Computed values

Formula  Symmetry  System  Method  Remark  Result
WC-type WN  -  -  WC  -  density of states within about 0.4 eV of the Fermi level 0.518 states/eV per atom
SrPtZn  P-6m2  -  r2SCAN meta-GGA  doubtful  mean Fermi velocity 6.632 10⁵ m/s
Hf3Nb5Ru4  I4/mmm  -  r2SCAN meta-GGA  -  density of states within about 0.4 eV of the Fermi level 0.709 states/eV per atom
trigonal ZrSn2S3Se3  No. 156  +0.5% biaxial strain in the (0001) plane  rVV10  without LO-TO splitting  highest zone-center phonon 298 cm⁻¹
triclinic Ag2InAlS2Se2  No. 1  -  DFT (PBEsol)  -  theoretical band gap 0.71 eV
tetragonal K3In2Cl5  No. 139  -  DFT (PBEsol)  without LO-TO splitting  highest zone-center phonon 173 cm⁻¹
hexagonal K4Na2AsSb  No. 187  -  HSE06 hybrid DFT  -  formation energy -0.46 eV per atom
PtAu3  C2/m  -2.4% biaxial strain in the (001) plane  r2SCAN meta-GGA  -  lowest optical phonon at the zone centre (negative if imaginary) 66.16 cm⁻¹
tetragonal CsLiZnTe2  No. 119  -  HLE16  -  mean electronic relative permittivity 4.502; long-wavelength refractive index (mean over directions) 2.122
rhombohedral Mg2Zn3Se4Te  No. 160  -  PET-MAD-S 1.6 (machine-learned potential)  -  bulk modulus 50 GPa
monoclinic Sc4S2TeSeH4  No. 12  -  optB86b-vdW  -  theoretical band gap 1.03 eV
orthorhombic Ni5Ge  No. 65  on the lattice of Ni5Si  r2SCAN meta-GGA  -  mean distance to the nearest neighbour 2.433 Å; mean distance from the Ge site to its 12 nearest neighbours 2.457 Å
rhombohedral TaNbCo3Ag  No. 160  on the lattice of TaNbCo3Cu  r2SCAN meta-GGA  -  density of states within about 0.2 eV of the Fermi level 0.942 states/eV per atom
trigonal NaLiCdO2  No. 156  +1.5% biaxial strain in the (11-20) plane  r2SCAN meta-GGA  -  lattice constant a 3.412 Å; lattice constant c 6.328 Å; density 4.597 g/cm³; mean distance to the nearest neighbour 2.146 Å; shortest distance from O to its first shell of neighbours 1.954 Å; longest distance from O to its first shell of neighbours 2.435 Å
monoclinic NiNb2O6  No. 12  -  HSE06 hybrid DFT  doubtful  hole mass (harmonic mean over directions) 1.497 m_e
Hf3Pt2SSe9  P3m1  -  r2SCAN+rVV10  -  lowest optical phonon at the zone centre (negative if imaginary) 12.66 cm⁻¹
monoclinic In2GaSe3  No. 12  -  r2SCAN+rVV10  -  hole mass (harmonic mean over directions) 0.419 m_e; energy of mixing from GaSe and InSe in the C2/m structure 5.180 meV/atom
trigonal K2AgIrCl6  No. 164  -  PET-OMat-S (machine-learned potential)  -  bulk modulus 11 GPa
Na2PdH6  Fm-3m  +1% uniaxial strain along [001]  HSE06 hybrid DFT  -  theoretical band gap 3.80 eV
tetragonal Mo2Si  No. 140  on the lattice of Ta2Si  r2SCAN meta-GGA  -  lowest optical phonon at the zone centre (negative if imaginary) 104.0 cm⁻¹
antiperovskite Li3TeH  -  -  DFT (PBEsol)  without LO-TO splitting  highest zone-center phonon 741 cm⁻¹
PdAl  P213  +2.25% shear strain between [110] and [001]  MEAM (force field)  without LO-TO splitting  highest zone-center phonon 315 cm⁻¹
rhombohedral Li2ReCl6  No. 148  -  DFT (PBEsol)  doubtful  electron effective mass 2.14 electron masses
trigonal CaPbSO6  No. 149  -  WC  -  volume 12.5 Å³ per atom